Computed values

| formula | symmetry | case | theory | remark | result |
|---|---|---|---|---|---|
| unsupported (101) nanosheet comprising 12 cationic layers of orthorhombic Pca21-Hf0.5Zr0.5O2 | - | c-axis polarization, alternating hafnium and zirconium planes, uptake of 1 OH⁻ per 37 Å² on the positive face and as many H⁺ on the negative face | r2SCAN+rVV10 | not checked against measurements; sensitive to the arrangement of H | E_vac at the face with positive polarisation charge referenced to E_vac at the face with negative polarisation charge 0.42 eV; change in ionization potential relative to the bare film (from the bulk VBM, averaged over both surfaces) -0.54 eV |
| NbC (niobium carbide) | No. 225 | migration of the H interstitial, tunneling neglected | r2SCAN + harmonic transition-state theory | not checked against measurements; the barrier differs much at the rougher settings that chose the path; most of the impurity would be trapped at vacancies, so a measured diffusivity would be lower | diffusion coefficient ratio D(²H)/D(¹H) at 100 °C 0.29; diffusion coefficient ratio D(²H)/D(¹H) at 400 °C 0.49; diffusion coefficient ratio D(²H)/D(¹H) at 800 °C 0.60 |
| (2×1)-reconstructed Si(100) carrying one F on every dimer atom | - | etch step (*Ge)2(*GeF)SiF → the surface without it + SiF2(g) (SiF2 leaving, with its neighbour's F; Ge in place of three of the site's Si neighbours), periodic surface cell, 1.18 nm² in area | r2SCAN+rVV10 | this method missed its lab check on desorption; for the first to leave a perfect terrace | E_rxn to the isolated products 3.16 eV |
| hydroxylated α-Al2O3(0001) slab bearing 15.3 bridging OH per square nanometer of surface | - | band of the bend of OH bonded to two Al and Hf (the higher in wavenumber of 2 such; 2 modes per cell) at the reacting site before the step O-H* + O-HfCl3* → (O)2HfCl2* + HCl (earlier: HfCl4 binds at O-H and loses Cl as HCl), computational cell 1.4 nm² in area | r2SCAN+rVV10 | such values missed their lab check in r2SCAN+rVV10 | harmonic vibrational frequency of the band's lowest mode 1101 1/cm; upper end of the band's harmonic frequency range 1112 1/cm |